DFT results

formula & symmetry & case & method & result \\
\hline
Rh2Cu7 & Fmmm & - & AM05 & theoretical energy gap 0.00 eV \\
rhombohedral ordered In₀.₂₅Al₀.₇₅Sb₀.₅As₀.₅ & R3m, #160 & -2.25% biaxial strain parallel to (0001) & r2SCANh & theoretical energy gap 0.59 eV \\
trigonal CGaMnMo & P3̄m1, #164 & - & DFT-PBEsol & net magnetization 0.54 μB per atom \\
A15 CoV₃ & - & +1% biaxial strain parallel to (110) & DFT (r2SCAN) & theoretical energy gap 0.00 eV \\
monoclinic ordered Sc₂Sn₀.₅Ge₀.₅Se & P2/m, #10 & - & DFT (r2SCAN) & length of lattice vector a 6.852 Å; b lattice parameter 3.918 Å; c-axis lattice parameter 6.951 Å; ρ_calc 4.979 g cm⁻³; avg. NN distance r_NN 2.775 Å; lattice angle β of the conventional cell 109.0 degrees \\
rhombohedral Au₄Bi₂Ca & R3̄m, #166 & - & hybrid DFT (HSE06) & theoretical energy gap 0.00 eV \\
GaIn3AlN5 & R3m & -2.25% uniaxial strain along [11-20] & DFT (r2SCAN) & mean atomic volume 13.5 Å³ per atom \\
trigonal Ca₂Ni₃ & P3̄m1, #164 & - & SevenNet-l3i5 (machine-learned potential) & stiffness matrix element C44 8.30 GPa; ν_H 0.314 \\
tetragonal Hg₂Pb₂Se₅Sn & I4/mmm, #139 & external pressure of 4 GPa & DFT-PBEsol & mean atomic volume 24.3 Å³ per atom \\
AgTe2O5 & C2/c & -0.8% biaxial strain in the (001) plane & EV93 & theoretical energy gap 0.00 eV \\
Cd3HfRh8 & P3m1 & - & BEEF-vdW & mean atomic volume 16.7 Å³ per atom \\
orthorhombic AgCoCuIr & Pmm2, #25 & - & SevenNet-0 (machine-learned potential) & ΔH_f 0.28 eV atom⁻¹ \\